Computed values

crystal, symmetry, system, functional, remark, result, experiment
magnesium metagermanate ilmenite, -, -, Boltzmann equation in r²SCAN, -, "share of the lattice thermal conductivity that is tunnelling between modes at 300 K by the Boltzmann equation in r2SCAN 2.17 %; ratio of the best direction's lattice thermal conductivity to the worst's at 300 K by the Boltzmann equation in r2SCAN 1.26; lattice thermal conductivity in its worst direction at 300 K by the Boltzmann equation in r2SCAN 14.44 W/(m K); mean width of the phonons, as a share of their frequency, at 300 K by the Boltzmann equation in r2SCAN 1.16 %; mean lattice thermal conductivity in r2SCAN at 300 K 17.0 W/(m K)", -
thorium oxyselenide, P4/nmm, -, r²SCAN+rVV10, -, bulk modulus 130 GPa, -
dolomite calcium magnesium carbonate, -, temperature: 300, HSE, -, lattice thermal conductivity in its best direction at 300 K by the Boltzmann equation in HSE06 7.37 W/(m K); mean lattice thermal conductivity with one isotope of each element at 300 K by the Boltzmann equation in HSE06 7.01 W/(m K); share of the heat-carrying phonons' scattering that is by four-phonon collisions at 300 K by the Boltzmann equation in HSE06 14.5 %; free path beyond which half of the heat is carried at 300 K by the Boltzmann equation in HSE06 16.4 nm; lattice thermal conductivity along a at 300 K by the Boltzmann equation in HSE06 7.37 W/(m K); lattice thermal conductivity along b at 300 K by the Boltzmann equation in HSE06 7.37 W/(m K), "thermal conductivity = 4.7 W/(m K) (dolomite, single crystal, in the basal plane, 298 K)"
Pr2Pd12As7, P-3, -, r²SCAN, 4f moments left out, net magnetic moment 0.0 μB per atom, -
Ge2WO5, P21/c, "wavelength: 248, thickness: 2000, diameter: 50, bias: 3, gap: HSE06, bands: semilocal", "HSE06, with r²SCAN's spin-orbit correction", -, computed band gap in the photodiode 3.32 eV, -
jeppeite (K2Ti6O13), C2/m, (100) surface, r²SCAN, -, surface energy 0.7 J/m², -
HfMoN2, Pnma, -, r²SCAN, -, volume 11 Å³ per atom, -
Sc2TiN2, Immm, -, r²SCAN, -, density 4.25 g/cm³; energy above competing phases 121 meV/atom; cohesive energy 6.10 eV/atom; states at Fermi level 0.59 per eV per atom, -
rhodium(331) surface, Fm-3m, -, r²SCAN, -, surface energy 2.6 J/m², -
Y3TeSe3, I4132, -, r²SCAN, -, contrast of the reflectance between polarisations at 633 nm 0 points; mean ε2 of the transitions between bands from 800 to 2500 nm 2.1; mean absorption of a small sphere in water from 700 to 1350 nm 13.5 μm² per μm³; mean absorption of a small sphere in water from 400 to 700 nm 2.4 μm² per μm³, -
CaCu4P2, R-3m, -, r²SCAN, -, volume 15 Å³ per atom, -
Ca2FeN2, C2/m, -, Boltzmann equation in r²SCAN, -, "share of the lattice thermal conductivity that is tunnelling between modes at 300 K by the Boltzmann equation in r2SCAN 2.54 %; mean width of the phonons, as a share of their frequency, in r2SCAN at 300 K 1.4 %", -
Co8Pt3, C2/m, -, r²SCAN, -, largest atomic moment 2.09 μB; magnetisation 1.42 T; size of the spin polarisation at Fermi level 71 %; lead of parallel spins over the best other order 63 meV per magnetic atom, -
AuSbF6, P-1, -, PBE0, -, computed band gap 4.0 eV, -
Y5Ge6, Cmmm, -, "r²SCAN, from the optical spectrum", -, plasma energy of the free electrons 3.26 eV, -
ullmannite-type IrSbSe, -, -, HSE, -, computed band gap 1.9 eV, -
YAl2Ge2, P-3m1, -, r²SCAN, -, "spin polarisation of the current, negative for the minority spin 0.00 %; lowest plasma frequency of any direction 1.81 eV; highest plasma frequency of any direction 5.78 eV; resistivity times mean free path 18.0 10⁻¹⁶ Ω m²; resistivity times mean free path, along the best axis 12.9 10⁻¹⁶ Ω m²; resistivity times mean free path, along the worst axis 92.4 10⁻¹⁶ Ω m²", -
LiY12Co6, Im-3, -, r²SCAN, the magnetic order is undecided, net magnetic moment 0.0 μB per atom, -
indium monotelluride, P63/mmc, "temperature: 300, bands: hse06, carriers: electrons, doping: 19", "strained cells' levels (r²SCAN, without spin-orbit coupling)", -, electrons' deformation potential 2.3 eV, -
Sc2GeO5, C2/c, -, HSE, -, computed least direct gap 6.18 eV, -
MgTi(BO3)2, R-3, -, r²SCAN, -, lattice thermal conductivity along a at 300 K by the Boltzmann equation in r2SCAN 14.84 W/(m K); lattice thermal conductivity along b at 300 K by the Boltzmann equation in r2SCAN 14.84 W/(m K); lattice thermal conductivity along c at 300 K by the Boltzmann equation in r2SCAN 10.00 W/(m K); free path beyond which half of the heat is carried at 300 K by the Boltzmann equation in r2SCAN 25.5 nm; mean lattice thermal conductivity with one isotope of each element at 300 K by the Boltzmann equation in r2SCAN 13.57 W/(m K); share of the heat-carrying phonons' scattering that is by four-phonon collisions at 300 K by the Boltzmann equation in r2SCAN 4.6 %, -
ordered Ga0.2Al0.8Sb(100) surface, I-4, -, r²SCAN, -, surface energy 0.7 J/m², -
Sn4SbSe7, Cm, -, GGA-PBEsol, -, shear modulus 15 GPa; Young's modulus 40 GPa, -
ordered Mg0.5Cd0.5Se, Pna21, temperature: 300, r²SCAN+rVV10, -, lattice thermal conductivity along c at 300 K by the Boltzmann equation in r2SCAN 4.73 W/(m K), -
Sr3PtZn3, C2/m, -, r²SCAN, -, net magnetic moment 0.0 μB per atom, -
ZrNiIr(211) surface, Imma, ISPIN = 1, r²SCAN, -, work function 4.1 eV, -
LaMgCu2, P63/mmc, -, "r²SCAN, for the best-conducting or the mean polarisation", above a zero of ε1 at 3.95 eV that is too damped to count, energy of the lowest plasmon for the best-conducting or the mean polarisation 11.79 eV, -
KCaBiCl6, P21, -, HSE, -, volume 32 Å³ per atom, -
Sr2CaSb2, Ibam, -, r²SCAN+rVV10, -, shear modulus 16 GPa; Young's modulus 42 GPa, -
Pd5Zn2P, Pmc21, ISPIN = 1, r²SCAN, -, density 10.03 g/cm³; cohesive energy 3.89 eV/atom; states at Fermi level 0.31 per eV per atom, -
AgIn2AsTe2(101) surface, Cc, -, r²SCAN+rVV10, -, surface energy 0.5 J/m², -
ordered Mg0.5Zn0.5Te, Pmn21, -, HSE, -, computed band gap 2.7 eV, -